First-principles data

TiVAs [P-62m] by DFT (PBEsol) => E$_f$ -0.75 eV atom⁻¹
Ga2Al5As4Bi3 [R3m] by optB86b-vdW (remark: doubtful: it includes the strain energy of another functional's geometry) => E$_f$ -0.15 eV atom⁻¹
TaNbRu$_3$ [Cmcm] by r2SCAN meta-GGA => E$_f$ -0.24 eV atom⁻¹
HgTlAsSe [R3m] by DFT (PBEsol) => E$_f$ -0.03 eV atom⁻¹